First-principles data

With HSE06-D3(BJ)//r2SCAN+rVV10, we obtain for the reaction O-La(iPrCp)2* + H2O + H2O → O-La(iPrCp)(OH)* + iPrCpH + H2O (co-reactant's ligand exchange; following O-H* + La(iPrCp)3 → O-La(iPrCp)2* + iPrCpH; the grafted La is bonded to two O and two OH of the surface) on α-cristobalite SiO2(101) with 4.9 single silanols per nm² (1.63 nm² cell) a vacuum-aligned lowest empty level of the slab after reaction and purge of any gaseous product of -1.23 eV.